HSE06-D3(BJ)//r²SCAN+rVV10 gives the etch step (*O)3SiCl + H2O(g) → (*O)2SiCl(OH) + *OH (H2O breaking the Si-O back bond) on Cl-terminated α-cristobalite SiO2(101) (4.9 Cl nm⁻²) (1.63 nm² supercell) a computed thin-slab energy gap before the reaction step, taking surface states into account of 7.76 eV, a pre-reaction highest occupied energy level of the slab with respect to vacuum of -9.28 eV, a lowest unoccupied level of the slab relative to the vacuum level before reaction of -1.51 eV and a computed thin-slab energy gap with the products still on the surface, taking surface states into account of 7.56 eV. HSE06-D3(BJ)//r²SCAN+rVV10 predicts that the etch step (*Ge)(*Si)(*SiF)GeF + HF(g) → (*Ge)(*Si)GeF2 + *SiHF (HF breaking the Ge-Si dimer bond) on Si0.5Ge0.5(100)-(2×1), with one F on each dimer atom (at the Ge that starts bonded to F at 1.75, Si at 2.40, Si at 2.47 and Ge at 2.44 Å, whose 2.47 Å bond breaks, 1.22 nm² cell) (remark: its k-points omit Γ, so the gap may be too wide; one random arrangement of the alloy) has a computed thin-slab energy gap before the reaction step, taking surface states into account of 1.82 eV, a pre-reaction highest occupied energy level of the slab with respect to vacuum of -7.38 eV, a lowest unoccupied level of the slab relative to the vacuum level before reaction of -5.55 eV, a computed E_g of the thin slab at the TS, surface states included of 1.80 eV and a computed thin-slab energy gap with the products still on the surface, taking surface states into account of 1.93 eV.